First-principles data

We ran PET-OMAD-S (machine-learned potential) on WTa<sub>5</sub>N<sub>6</sub> (space group #174) and found that its bulk modulus is 308 GPa.
When GaYLaGe (space group #38) is calculated with HSE, the bulk modulus is 68 GPa.
We ran GGA-PBEsol on AgGeSb (space group #186) and found that its bulk modulus is 69 GPa.
When BiPt<sub>2</sub>Sc<sub>2</sub>Sb (space group #115) is calculated with r²SCAN, the bulk modulus is 117 GPa.
We ran GGA-PBEsol on AlAgSeTe (space group #24) and found that its bulk modulus is 54 GPa.
When SnSrLa<sub>2</sub>O<sub>6</sub> (space group #148) is calculated with r²SCAN, the bulk modulus is 94 GPa.
When Sn<sub>3</sub>Mg (space group #221) is calculated with GGA-PBEsol, the bulk modulus is 54 GPa.
We ran GGA-PBEsol on NbTiPb<sub>2</sub>O<sub>6</sub> (space group #123) and found that its bulk modulus is 191 GPa.
When HgCd<sub>5</sub>Te<sub>6</sub> (space group #157) is calculated with Stillinger-Weber (force field), the bulk modulus is 43 GPa.
We ran DFT-LDA on half-Heusler RhTiSb (space group #216) and found that its bulk modulus is 167 GPa.
When Rh<sub>2</sub>MgSrN<sub>2</sub> (space group #123) is calculated with HSE12s, the bulk modulus is 112 GPa.
We ran DFT-LDA on Si<sub>2</sub>Te<sub>3</sub> (silicon sesquitelluride) (space group #162) and found that its bulk modulus is 35 GPa.
We ran GGA-PBEsol on Sr5MgSeS5 (space group Cm) and found that its bulk modulus is 54 GPa.
We ran PET-OMat-S (machine-learned potential) on ZnAuSr (space group #74) and found that its bulk modulus is 47 GPa.
We ran GGA-PBEsol on Cd<sub>2</sub>Pb<sub>4</sub>S<sub>3</sub>Se<sub>3</sub> (space group #12) and found that its bulk modulus is 61 GPa.
We ran vdW-DF2 on K<sub>2</sub>SeCl<sub>4</sub> (space group #139) and found that its bulk modulus is 16 GPa.